Computed values

PBEsol gives O replacing F (OF) (next to 2 Ni and 1 Zn) in SrNi$_{2}$ZnF$_{8}$ [Cmmm] (on 1 of 32 sublattice sites) a substitution energy of 2.04 eV.
r²SCAN gives Ca replacing Sr (CaSr) in Sr$_{3}$Ta$_{4}$O$_{12}$ [Im$\bar{3}$] (on 1 of 6 sublattice sites) a substitution energy of 0.43 eV.
HSE06 predicts that Zr substituting for Hf in HfTa5C6 [P-3m1] (1 in 4) has a substitution energy of 0.07 eV.
r²SCAN gives Co replacing Mo (CoMo) in A15 Mo$_{3}$Si (on 1 of 24 sublattice sites) a substitution energy of 1.24 eV.
r2SCAN+D4 predicts that Al replacing Zn (AlZn) (site 1 of 2) in Sr$_{2}$Zn$_{2}$As$_{3}$ [C2/m] (on 1 of 12 sublattice sites) has a substitution energy of 0.17 eV.
PET-MAD-S 1.6 (machine-learned potential) gives Sn replacing Ga (SnGa) (site 2 of 3) in Ca$_{2}$Pd$_{3}$AuGa$_{4}$ [C222] (on 1 of 12 sublattice sites) (remark: doubtful: it relaxed to a cell whose proportions differ from the given one's by over 8%) a substitution energy of 0.18 eV.
r2SCAN+D3(BJ) gives In substituting for Ge in Ba2GeP2 [P21/c] (1 in 8) (remark: doubtful: it includes the strain energy of another functional's geometry) a substitution energy of 0.57 eV.
r²SCAN predicts that Au replacing Pd (AuPd) (next to 8 Pd and 4 Sn) in Pd$_{2}$AgSn [P4/mmm] (on 1 of 16 sublattice sites) has a substitution energy of 0.64 eV.
WC predicts that Te replacing I (TeI) (site 1 of 2) in KScTl$_{2}$I$_{6}$ [R3] (on 1 of 18 sublattice sites) (remark: doubtful: it includes the strain energy of another functional's geometry) has a substitution energy of 2.12 eV.
r²SCAN predicts that Li replacing Zn (LiZn) (14-fold site) in NbCu$_{2}$Zn$_{3}$ [P4/mmm] (on 1 of 12 sublattice sites) (remark: doubtful) has a substitution energy of 0.06 eV.
r²SCAN gives P replacing Se (PSe) in KBiSeTe [R3m] (on 1 of 7 sublattice sites) a substitution energy of 2.44 eV.
MACE-MPA-0 (machine-learned potential) gives Pd substituting for Ni in ZrNiAuAl [P-6m2] (1 in 8) a substitution energy of -0.51 eV.
r2SCAN+rVV10 gives P substituting for Ge in Sn4GeSi3 [Amm2] (1 in 4) a substitution energy of 0.27 eV.
PBEsol predicts that vanadium replacing Sc (site 1 of 2) in Sc$_{2}$S$_{3}$ [Fddd] (on 1 of 16 sublattice sites) has a substitution energy of 2.99 eV.
HSE06 predicts that P replacing C (PC) in Zr$_{2}$TiC [P$\bar{6}$m2] (on 1 of 8 sublattice sites) (remark: doubtful: it includes the strain energy of another functional's geometry) has a substitution energy of 0.12 eV.
MACE-MPA-0 (machine-learned potential) gives P substituting for O in Ti4Cu2O [Fd-3m] (1 in 4) a substitution energy of 3.93 eV.
r²SCAN gives Al replacing Ni (AlNi) in FePtNi$_{2}$ [P4/mmm] (on 1 of 16 sublattice sites) (remark: doubtful: it includes the strain energy of another functional's geometry) a substitution energy of -1.11 eV.
r2SCAN-L gives Se substituting for S in Ag3SF2 [C2/m] (1 in 5) (remark: doubtful: it includes the strain energy of another functional's geometry) a substitution energy of 0.23 eV.
OFR2 predicts that W replacing Mo (WMo) in Zn$_{2}$Mo$_{3}$O$_{8}$ [P6$_{3}$mc] (on 1 of 6 sublattice sites) (remark: doubtful: it includes the strain energy of another functional's geometry) has a substitution energy of 0.05 eV.
r²SCAN predicts that W replacing Hf (WHf) in ScHfPt$_{4}$In$_{2}$ [P$\bar{6}$m2] (on 1 of 4 sublattice sites) has a substitution energy of 3.61 eV.
rVV10 predicts that C replacing P (CP) in Zr$_{5}$P$_{2}$S$_{4}$ [R$\bar{3}$m] (on 1 of 6 sublattice sites) has a substitution energy of 0.94 eV.
HSE06 gives Ge replacing Bi (GeBi) (site 2 of 2) in beta-BiTaO$_{4}$ (on 1 of 4 sublattice sites) a substitution energy of 1.31 eV.
r2SCAN+rVV10 predicts that Ge replacing P (GeP) (site 3 of 3) in In$_{7}$P$_{6}$As [Imm2] (on 1 of 12 sublattice sites) has a substitution energy of 1.64 eV.
r²SCAN predicts that Si replacing C (SiC) in YRhBC [P4/nmm] (on 1 of 8 sublattice sites) (remark: doubtful) has a substitution energy of 0.25 eV.
r2SCAN+SOC predicts that Sr substituting for Hf (15-fold site) in Hf5Si3 [P-31m] (1 in 30) (remark: doubtful: it includes the strain energy of another functional's geometry) has a substitution energy of 2.58 eV.
HSE06 gives Sn substituting for Ge (site 2 of 2) in Ag4CdGe2S7 [Cc] (1 in 4) (remark: doubtful: it includes the strain energy of another functional's geometry) a substitution energy of -0.08 eV.
r2SCAN+SOC gives Sn replacing Al (SnAl) in InAlTe$_{3}$ [R3m] (on 1 of 7 sublattice sites) (remark: doubtful: it includes the strain energy of another functional's geometry) a substitution energy of -0.03 eV.
r²SCAN gives In replacing vanadium ($\mathrm{In_{V}}$) in VS [P$\bar{6}$m2] (on 1 of 18 sublattice sites) a substitution energy of 4.22 eV.
r²SCAN predicts that Mg replacing Mn (MgMn) (site 1 of 2) in BiInMn$_{2}$O$_{6}$ [R3] (on 1 of 8 sublattice sites) has a substitution energy of -1.51 eV.
PBEsol predicts that In replacing Cd (InCd) (next to 1 S and 3 Te) in ordered Cd$_{0.25}$Zn$_{0.75}$S$_{0.75}$Te$_{0.25}$ [P3m1] (on 1 of 6 sublattice sites) has a substitution energy of 0.85 eV.
TM predicts that P replacing Se (PSe) (site 2 of 5) in ordered HfS$_{0.6}$SeTe$_{0.4}$ [P3m1] (on 1 of 15 sublattice sites) (remark: doubtful: it includes the strain energy of another functional's geometry) has a substitution energy of 1.34 eV.
r²SCAN gives Mn replacing Ti (MnTi) (14-fold site) in Ti$_{5}$Ni$_{3}$ [P4/mmm] (on 1 of 20 sublattice sites) a substitution energy of 1.01 eV.